Calculated properties

vdW-DF3-opt1 predicts that a neutral Ge vacancy in CaGeN in P4/nmm (24-atom cell) has a density of states within about 0.4 eV of the Fermi level of 0.204 states/eV per atom. PBEsol gives In$_5$NAs$_4$ in Imm2 (remark: doubtful: it relaxed to a cell whose proportions differ from the given one's by over 8%) a density of states within about 0.4 eV of the Fermi level of 0.059 states/eV per atom. MS-PBEl predicts that Ba2Mg4AgAuSi2 in Amm2 has a density of states within about 0.4 eV of the Fermi level of 0.417 states/eV per atom and an energy of mixing from BaMg2AuSi and BaMg2AgSi in the I4mm structure of -0.159 meV/atom. r2SCAN predicts that Nb$_4$B$_2$SnS in P$\bar{6}$m2 (remark: doubtful: the average over energy may be far from the value at the Fermi level itself, and can even change the other way) has a density of states within about 0.4 eV of the Fermi level of 0.380 states/eV per atom. vdW-DF2 predicts that a neutral Ir-on-Bi antisite in IrAgBi2O8 in P2/m (24-atom cell) has a density of states within about 0.4 eV of the Fermi level of 0.675 states/eV per atom. HSE06 gives BaY$_2$S$_3$ in P$\bar{3}$m1 a density of states within about 0.4 eV of the Fermi level of 0.320 states/eV per atom. GAM gives Y8CTe3S3 in R-3m a density of states within about 0.4 eV of the Fermi level of 0.444 states/eV per atom. PBEsol predicts that a Ni-for-Pt substitution in La$_3$Pt$_2$Zn$_4$ in C2/m (1/6 substitution) has a density of states within about 0.4 eV of the Fermi level of 0.710 states/eV per atom. r²SCAN+rVV10 gives Ca$_2$LaAg$_2$Al$_7$ in R$\bar{3}$m a density of states within about 0.4 eV of the Fermi level of 0.383 states/eV per atom. HISS gives a Cl-for-S substitution in Sc$_5$Sb$_3$S in P$\bar{3}$1m (1/6 substitution) a density of states within about 0.4 eV of the Fermi level of 0.484 states/eV per atom. r²SCAN+D3(BJ) gives Hf$_4$TaSe$_{10}$ in P$\bar{3}$m1 a density of states within about 0.4 eV of the Fermi level of 0.209 states/eV per atom. r2SCAN predicts that Ag$_3$Al$_5$ in P4mm has a density of states within about 0.4 eV of the Fermi level of 0.289 states/eV per atom.